rhombohedral Li-Hg-Pb compound LiHgPb2 (R-3m) | r2SCAN | theoretical density 9.57 g/cm³ | E_compound − E_competing phases 107 meV per atom | cohesive energy per atom 2.00 eV/atom | DOS at the Fermi level 0.36 per eV per atom
Th11Os14Ta4B2O20 (P4/mmm) | r2SCAN | theoretical density 13.81 g/cm³ | E_compound − E_competing phases 36 meV per atom | cohesive energy per atom 8.05 eV/atom | DOS at the Fermi level 0.33 per eV per atom
monoclinic yttrium scandium hafnium selenide YScHfSe5 (C2) | r²SCAN+rVV10 | theoretical density 5.59 g/cm³ | cohesive energy per atom 5.45 eV/atom
monoclinic IrSbTe4 (P21/m) | r²SCAN+rVV10 | theoretical density 7.31 g/cm³ | E_compound − E_competing phases 147 meV per atom | cohesive energy per atom 3.50 eV/atom | DOS at the Fermi level 0.07 per eV per atom
rhombohedral Ba3Mn2O8 (barium hypomanganate) (R-3m) | r²SCAN+U | theoretical density 5.33 g/cm³ | E_compound − E_competing phases 0 meV per atom [lab value: density 5.25 g/cm³]
rhombohedral S6O18 (R-3) | r²SCAN+D4 | theoretical density 2.30 g/cm³ | E_compound − E_competing phases 23 meV per atom [lab value: S6O18 (γ, Pna21): density 2.29 g/cm³]
monoclinic lanthanum nickel selenide La2Ni2Se5 (P21/m) | r²SCAN+rVV10 | theoretical density 6.63 g/cm³ | E_compound − E_competing phases 72 meV per atom | cohesive energy per atom 4.93 eV/atom | DOS at the Fermi level 0.17 per eV per atom
triclinic calcium silver vanadium oxide CaAg2VO4 (P-1), no spin | r²SCAN+U | theoretical density 5.21 g/cm³ | DOS at the Fermi level 0.062 per eV per atom
monoclinic Ge2Se3 (C2/m), no spin | r²SCAN+rVV10 | theoretical density 4.55 g/cm³ | cohesive energy per atom 3.51 eV/atom
triclinic Be6C2O3 (P1), no spin | r2SCAN | theoretical density 2.19 g/cm³ | cohesive energy per atom 5.43 eV/atom
monoclinic barium iridium sulfide Ba2Ir2S5 (P2/c) | r2SCAN | theoretical density 6.60 g/cm³ | E_compound − E_competing phases 173 meV per atom | cohesive energy per atom 4.88 eV/atom
monoclinic Si3O4N2H2 (Cc) | r²SCAN+rVV10 | theoretical density 2.34 g/cm³ | cohesive energy per atom 5.67 eV/atom
hexagonal titanium gallium silicide TiGa3Si2 (P6322) | r2SCAN | theoretical density 5.67 g/cm³ | E_compound − E_competing phases 241 meV per atom | cohesive energy per atom 3.79 eV/atom | DOS at the Fermi level 0.22 per eV per atom
Ta7Bi (Pm-3) | r2SCAN | theoretical density 16.28 g/cm³ | cohesive energy per atom 7.19 eV/atom | DOS at the Fermi level 0.451 per eV per atom
trigonal Bi4Sb2Se9 (P-3m1), no spin | r²SCAN+rVV10 | theoretical density 6.98 g/cm³ | cohesive energy per atom 3.05 eV/atom
InGa5N4 (C2/m) | r2SCAN | theoretical density 6.26 g/cm³ | E_compound − E_competing phases 45 meV per atom | cohesive energy per atom 4.05 eV/atom | DOS at the Fermi level 0.09 per eV per atom